Computed values

When intermetallic BaLa2Co (space group R3m) is calculated with r²SCAN+rVV10, the formation energy is 0.1 eV/atom.
We ran DFT (r2SCAN) on Ag4SbBi (space group F-43m) and found that its cell volume per atom is 21 Å³ per atom.
When ordered Si0.5Ge0.5O2 (space group P222_1) (2 + 2 superlattice) is calculated with PET-MAD-S 1.6 (machine-learned potential), the cell volume per atom is 15 Å³ per atom.
We ran hybrid DFT (HSE06) on lead monoxide (PbO) (space group Pmn2_1) (remark: doubtful) and found that its effective mass of electrons is 0.30 m₀.
We ran OFR2 on an ultrathin sheet of Ta2CSeTe (remark: doubtful) and found that its work function Φ is 5.0 eV.
When intermetallic NbTaCo3Ir (space group R3m) is calculated with hybrid DFT (HSE06), the N(E) within ~0.4 eV of E_F is 0.534 states/eV per atom, the spin polarization around the Fermi energy is -10.98 % and the largest local spin magnetic moment μ_spin is 2.094 Bohr magnetons.
When ordered Ti3Te0.5S0.5 (space group C2/m) (2 + 2 superlattice) is calculated with hybrid DFT (HSE06), the cell volume per atom is 16 Å³ per atom.
When lutetium lanthanum oxide (LuLa3O) (space group Pm-3m) is calculated with DFT (r2SCAN), the calculated electronic band gap is 0.0 eV.
When Y2SrSe2S2 (space group P2/m) (1 + 1 superlattice) is calculated with DFT (r2SCAN), the formation energy is -2.3 eV/atom.
We ran PET-OMAD-S (machine-learned potential) on intermetallic InSnCu2 (space group P-6m2) (1 + 1 superlattice) and found that its formation energy is 0.0 eV/atom.
When MnP-type IrSi (space group Pnma) is calculated with hybrid DFT (HSE06), the calculated electronic band gap is 0.0 eV.
When CoIr2PdGe4 (space group Pm) is calculated with DFT (PBEsol), the calculated electronic band gap is 0.0 eV.
When Cu4Ge2TeSSe4 (space group Cm) (2 + 2 superlattice) is calculated with hybrid DFT (HSE06), the median energy of optical transitions is 3.680 eV.
When intermetallic MnFe3PdNi (space group Pm) is calculated with DFT (r2SCAN), the N(E) within ~0.4 eV of E_F is 0.710 states/eV per atom, the spin polarization around the Fermi energy is -56.03 % and the largest local spin magnetic moment μ_spin is 3.336 Bohr magnetons.
When Mg2Ag3Hg (space group P-3m1) is calculated with DFT (r2SCAN), the N(E) within ~0.4 eV of E_F is 0.251 states/eV per atom.
When intermetallic Fe2Ga (space group P-3m1) is calculated with TASK, the net magnetization is 1.7 Bohr magnetons per atom.
We ran DFT (PBEsol) on intermetallic Hf4Co2NiPt (space group Pm) (1 + 1 superlattice) and found that its N(E) within ~0.4 eV of E_F is 0.718 states/eV per atom.
We ran HSE06+D3(BJ) on CdI2-type palladium ditelluride and found that its calculated electronic band gap is 0.0 eV. As measured, PdTe2 (P-3m1) has a band gap of 0 eV (C6, a metal, no gap).
We ran DFT (PBEsol) on iridium rhodium silicide (IrRhSi2) (space group Pmn2_1) (2 + 2 superlattice) and found that its N(E) within ~0.4 eV of E_F is 0.321 states/eV per atom.
We ran RPA@r²SCAN on TiBr2I2 (space group Cmmm) and found that its formation energy is -1.1 eV/atom.
We ran r²SCAN-L on CuCNSe (space group P63mc) and found that its harmonic mean of the directional hole effective masses is 0.614 m₀.
We ran PET-OMat-S (machine-learned potential) on Fe6AlGa (space group P4/mmm) (1 + 1 superlattice) and found that its cell volume per atom is 12 Å³ per atom.
We ran DFT (PBEsol) on SrCaNi2Sn2Ge4 (space group Amm2) (1 + 1 superlattice) and found that its formation energy is -0.5 eV/atom.
We ran rVV10 on a sheet of SnHgSe2 and found that its formation energy is -0.1 eV/atom.